Calculated properties

(101) face of α-cristobalite (SiO2) bearing 4.9 single silanols (≡Si–OH) per square nanometre, reaction O-SiCl3* + OH → O-SiCl2(OH)* + Cl (ligand's substitution by a radical; following O-H* + SiCl4 → O-SiCl3* + HCl; the grafted Si is bonded to one O of the surface), 1.63 nm² supercell | r2SCAN+rVV10 | highest occupied level of the slab (before the step, relative to vacuum): -8.24 eV | lowest unoccupied level of the slab (before the step, relative to vacuum): -1.61 eV | change in the cell's outward dipole (at the transition state, from the surface before the step): 0.17 e Å